First-principles data

Compound; Space group; System; Theory; Remark; Result
amorphous Ga-Zn-O with Ga:Zn = 1:1; -; "O atom (bonded to 2 Ga and 1 Zn; 3.31 Å from the defect) at an O vacancy (charge +2; the missing O was bonded to 2 Ga and 1 Zn; nearest metals Ga at 2.0 Å, Ga at 2.1 Å, Zn at 2.5 Å, Ga at 3.3 Å and Ga at 3.4 Å)"; HSE06 on r2SCAN geometries; "such values missed their lab check; a learned potential made the glass"; quadrupole coupling C_Q of ¹⁷O 5.12 MHz
substitutional niobium on an tantalum site in a-TaB2; -; averaged over the different sites; PBEsol on r2SCAN geometries; "not checked against measurements; a learned potential made the glass"; substitution energy (against bulk Nb and bulk Ta) -0.11 eV
α-cristobalite SiO2(101) with 4.9 single silanols per nm²; -; band of the Si-O stretch of OH bonded to Si (2 modes per cell) at the reacting site after the step O-HfBr3* + NH3 → O-HfBr2(NH2)* + HBr (earlier: HfBr4 binds at O-H and loses Br as HBr), 1.6 nm² cell; rev-vdW-DF2; "not checked against measurements; the product may have lower forms"; infrared intensity (per cell, field normal to the surface) 45 km/mol
amorphous Ga-Zn-O with Ga:Zn = 2:1; -; "O atom (bonded to 1 Ga and 2 Zn; 2.73 Å from the defect) at an O vacancy with two H 3.4 and 5.8 Å away (charge +2; as one H on metal and a hydroxyl; the missing O was bonded to 2 Ga and 1 Zn; the metals nearest to the vacant site are Ga at 1.7 Å, Ga at 2.0 Å, Zn at 2.2 Å, Ga at 3.3 Å and Zn at 3.4 Å)"; r2SCAN meta-GGA; "not checked against measurements; a learned potential made the glass; includes a lasting rearrangement of the glass; without the cell's charged background, about 0.2 eV higher per unit of positive charge; with the core hole its sign may differ"; "initial-state O 1s binding-energy shift (relative to its element's mean in the defect-free film) -0.25 eV; initial-state O 1s binding-energy shift (relative to the same atom without the defect) 0.18 eV"
MgZnO2 (Pmc21) with 6.25% of the O sites occupied by F (2.6×10²¹ cm⁻³); -; ordered alloy, periodic array of neutral dopants, site beside 2 Mg and 2 Zn, at the undoped r2SCAN lattice, site symmetry m, no spin-orbit coupling; r2SCAN meta-GGA; "not checked against measurements; another form is close in energy, and other methods may prefer it"; "shift of the valence band edge on doping (aligned at the host's cores) -0.117 eV; spectral weight kept by the valence band edge 86 %; share of the valence band edge on F 0.1 %; shift of the conduction band edge on doping (aligned at the host's cores) -0.233 eV; spectral weight kept by the conduction band edge 98 %; share of the conduction band edge on F 2.0 %"
In-Ga-Zn oxide (amorphous, 3:1:2 metal atomic ratio); -; "In atom (bonded to 6 O; 2.59 Å from the defect) at interstitial H (charge -1; as a hydroxyl; nearest metals In at 2.5 Å, In at 2.6 Å, Zn at 2.6 Å, Zn at 2.7 Å and Zn at 2.7 Å)"; r2SCAN meta-GGA; "such values missed their lab check, which had only other elements; a learned potential made the glass; metals trap two of the electrons, and in HSE06 such forms are almost never as stable as charge +1; includes a lasting rearrangement of the glass"; "quadrupole coupling C_Q of ¹¹⁵In -196 MHz; field-gradient asymmetry η 0.60"
4H-silicon carbide; -; F–C defect pair (F_i–C_Si), at the h site of Si, total magnetic moment 1 μ_B for q = 0 and 0 μ_B for q = -1, metastable configuration for q = -1; HSE06 hybrid DFT; "one charge is never the lowest (negative U); the pair isn't bound at some charges; such values missed their lab check"; "relaxation energy (charge 0, from the geometry of charge -1) 0.92 eV; Huang Rhys factor (charge 0, from the geometry of charge -1) 21; effective phonon energy (charge 0, along the 0/-1 configuration coordinate) 41 meV; relaxation energy (charge -1, from the geometry of charge 0) 0.51 eV; Huang Rhys factor (charge -1, from the geometry of charge 0) 12; effective phonon energy (charge -1, along the 0/-1 configuration coordinate) 36 meV"
breaking of the Si-N bond in a cluster model of SiCN, Si(CH2SiH3)(OH)2-NHSiH3, on reaction with H2F3⁻ in the aqueous phase; -; with 3 extra explicit water molecules and 1 M etchant, via an associative route; ωB97M-V/SMD//B3LYP-D4; this method missed its lab check; "electronic energy of the reactant complex relative to the separated reactants -50.5 kJ/mol; electronic energy of the first transition state relative to the separated reactants (Si-F forms) -32.0 kJ/mol; electronic energy of the intermediate relative to the separated reactants (adduct) -81.4 kJ/mol; electronic energy of the second transition state relative to the separated reactants (Si-N breaks) -84.7 kJ/mol; electronic energy of the product complex relative to the separated reactants -116.2 kJ/mol"
bare Si0.5Ge0.5(100) in the p(2×2) buckled-dimer reconstruction; -; "surface Si atom (bonded to Si and 2 Ge, and to Cl of the adsorbate; 0.6 Å below the adsorbate-free surface's top heavy atom) beside intact adsorbed AlCl3, 0.82 nm⁻² coverage"; r2SCAN+rVV10; one random arrangement of the alloy; "bond length Si-Si 2.35 Å; shortest bond length Si-Ge 2.42 Å; longest bond length Si-Ge 2.52 Å; bond length Si-Cl (to the adsorbate) 2.27 Å"
In-Ga-Zn oxide (amorphous, 1:3:2 metal atomic ratio); -; "Zn atom (bonded to 4 O; 3.36 Å from the defect) at interstitial H (charge -1; as a hydroxyl; nearest metals Zn at 2.4 Å, Ga at 2.4 Å, In at 2.7 Å, Zn at 2.8 Å and Zn at 2.8 Å)"; LAK on r2SCAN geometries; "such values missed their lab check; a learned potential made the glass; metals trap two of the electrons, and in HSE06 such forms are almost never as stable as charge +1"; quadrupole coupling C_Q of ⁶⁷Zn 16.8 MHz
a Si dangling bond (backed by two Si and one O) near the interface of HfSiO4 on Si(001); -; 0.7 Å into the Si from interface 1, the upper (001) face of Si against HfSiO4, total charge -1, reaction: Si-H + H in a bond of the channel → bare Si + H2; HISS; "one path at one site in one model; the bonds that change differ from those named; the same calculation in HSE06 missed its lab check"; reverse barrier 0.34 eV
amorphous In-Ga-Zn oxide (In:Ga:Zn = 10:1:1); -; O atom (bonded to 2 In and 2 Zn at 2.02 to 2.26 Å), defect-free, quenched sample 6; HSE06 on r2SCAN geometries; "such values missed their lab check; a learned potential made the glass; the sign means little, as η is near 1"; quadrupole coupling C_Q of ¹⁷O 2.24 MHz
reaction Hf(CH3O)(MeCp)2(CH2)* → Hf(CH3O)(MeCp)2* + CH2* on Si-terminated HfSi(210) (axes b < c < a); -; -; harmonic transition-state theory on optB88-vdW//rev-vdW-DF2; the same calculation in rev-vdW-DF2 missed its lab check on barriers; "log10 of the forward rate constant in s⁻¹ (200 °C) 1.3; log10 of the forward rate constant in s⁻¹ (300 °C) 3.4; log10 of the forward rate constant in s⁻¹ (400 °C) 4.9; log10 of the backward rate constant in s⁻¹ (300 °C, per site at unit coverages) 2.3"
Zn substituting for Al at the Σ5 (310)[001] symmetric tilt grain boundary in L12 Al3Sc; -; substituting on the most compressed Al site, one solute atom per 1.06 nm²; r2SCAN meta-GGA; not checked against measurements; segregation energy from a substitutional site in bulk Al3Sc (negative if bound) -0.12 eV
gas-phase ion-pair formation e⁻ + SeCl(NEt2) → SeCl⁻ + NEt2⁺ (rearranged) + e⁻; -; -; ωB97M-V//ωB97X-D3(BJ); not checked against measurements; thermochemical threshold energy at 0 K 4.97 eV
a regular Si-Si bond with added H and OH near the interface of SiO2 on Si(001) (model 3); -; 1.6 Å into the Si from interface 1; r2SCAN meta-GGA; "one site in one model; a lower structure may be missing; its rebonding leaves an atom further out short of a bond; its depth differs with its charge; not checked against measurements"; binding energy (positive if bound) relative to a free H atom and a free OH radical (charge +1 before and after) 6.28 eV
a free-standing (101) film of 12 cation layers cut from polar orthorhombic (Pca21) HfO2; -; polar axis c, with 1 × (F⁻ added on the positive face and O replaced by F on the negative face) per 36 Å² cell; one-shot HSE06 on r2SCAN+rVV10 orbitals and geometries; "not checked against measurements; the bare film is only metastable"; "energy change from the bare film (per pair of charges put on the faces, taking up HF and giving off H2O, negative if favorable) -4.645 eV; change in ionisation energy from the bare film (from the bulk band edge, mean of both faces) 0.54 eV"
the reaction Si2Cl6* → SiCl2SiCl3* + Cl* on Ni-terminated δ-Ni2Si(100) (axes b < a < c) precovered with 1.9 PF3 per nm²; -; 1.05 nm² cell; harmonic transition-state theory on rev-vdW-DF2; "this method missed its lab check on clean surfaces' barriers; may be too fast, as any rise to the separated fragments isn't counted"; "log10 of the forward rate constant in s⁻¹ (200 °C) 8.4; log10 of the forward rate constant in s⁻¹ (300 °C) 9.1; log10 of the forward rate constant in s⁻¹ (400 °C) 9.5"
hexagonal NbB2 (niobium diboride); P6/mmm; In atom occupying a B lattice site (InB); RPBE on r2SCAN geometries; not checked against measurements; solution energy (against bulk In and bulk B) 7.64 eV
AlClF(ads) → AlCl(ads) + F(ads) on Al-terminated Ni2Al3(10-11); -; -; RPBE//rev-vdW-DF2; this method puts whole depositions too far uphill; reaction energy (each species adsorbed separately) -0.45 eV
splitting of the silicon–oxygen bond in Si(OH)2F-OH by an F⁻ ion in water; -; with 3 extra explicit water molecules and 1 M etchant, via an associative route; ωB97M-V/C-PCM//B3LYP-D4; this method missed its lab check; "Gibbs energy of the reactant complex relative to the separated reactants (25 °C) -5.0 kJ/mol; Gibbs energy of the intermediate relative to the separated reactants (adduct, 25 °C) -2.2 kJ/mol; Gibbs energy of the product complex relative to the separated reactants (25 °C) 12.2 kJ/mol"
low-density a-InGaZnO4 (ρ = 5.53 g/cm³); -; "In atom (neighbours O at 2.07, 2.07, 2.08 and 2.10 Å; nearest metal Zn at 3.09 Å; 2.3 Å from the defect) at an O vacancy with one H 3.2 Å away (charge 0; as H on metal; the missing O was bonded to 3 In and 1 Ga; the metals nearest to the vacant site are In at 1.9 Å, Zn at 2.1 Å, In at 2.3 Å, Ga at 3.0 Å and Ga at 3.5 Å)"; r2SCAN meta-GGA; "a learned potential made the glass; this form is never the stable one in HSE06"; "net s spin on the atom (in its PAW sphere) 0.016 electrons; net p spin on the atom (in its PAW sphere) 0.004 electrons; net d spin on the atom (in its PAW sphere) 0.002 electrons"
GaAs (gallium(III) arsenide); -; vacancy–O defect pair (VAs–OAs), M_tot = 0 μ_B at q = +2, M_tot = 1 μ_B at q = +1, metastable state at q = +2; HSE06 hybrid DFT; "one charge is never the lowest (negative U); one vibration describes it poorly; such values missed their lab check"; "Huang Rhys factor (charge +2, from the geometry of charge +1) 51; effective phonon energy (charge +2, along the +2/+1 configuration coordinate) 10 meV; Huang Rhys factor (charge +1, from the geometry of charge +2) 45; effective phonon energy (charge +1, along the +2/+1 configuration coordinate) 9 meV; emission width at 0 K (electron capture at charge +2) 0.12 eV"
Si(100)-(2×1), with one F on each dimer atom; -; "etch step F(g) → F (on the site's own Sn), with the surface's Si-Si parted, and Si-F formed, and Sn-F parted (the first reaction of F• near the Sn-Si back bond of (*Si)SnF3; once the site has reacted with 2 F2; Sn in place of the reacting Si atom), 1.18 nm² cell"; rev-vdW-DF2//r2SCAN+rVV10; not checked against measurements; reaction energy (from the separated reactants to the product) -3.80 eV